Calculated properties

At the HISS level, Ga on Si's site next to a vacancy of Si in 4H-SiC (P63mc) (on the hexagonal site of Si and the quasi-cubic site of Si, net spin 3 μB at charge -2 and 2 μB at charge -3) (remark: the spin is unsure; the pair isn't bound at some charges; such values missed their lab check) shows an E_rel (q = -2, from the q = -3 geometry) of 0.40 eV, a dimensionless Huang–Rhys coupling constant S for the defect relaxing in charge state -2 from its charge -3 geometry of 5.4, an effective phonon energy at charge -2, -2/-3 configuration coordinate of 67 meV, an E_rel (q = -3, from the q = -2 geometry) of 0.41 eV, a dimensionless Huang–Rhys coupling constant S for the defect relaxing in charge state -3 from its charge -2 geometry of 5.2 and an effective phonon energy at charge -3, -2/-3 configuration coordinate of 71 meV.
According to DFT-HSE06, C on Si's site next to interstitial Cl in diamond cubic Si (Fd-3m) (net spin 0 μB at charge +1 and 1 μB at charge 0) (remark: such values missed their lab check) has an E_rel (q = +1, from the q = 0 geometry) of 0.21 eV, a dimensionless Huang–Rhys coupling constant S for the defect relaxing in charge state +1 from its charge 0 geometry of 7.7, an effective phonon energy at charge +1, +1/0 configuration coordinate of 27 meV, an effective phonon energy at charge 0, +1/0 configuration coordinate of 22 meV and a PL FWHM (0 K, hole capture, initial charge 0) of 0.18 eV.